PBEsol gives Zn2IrCa3(102) (Pnma, No. 62) a work function of 2.9 eV.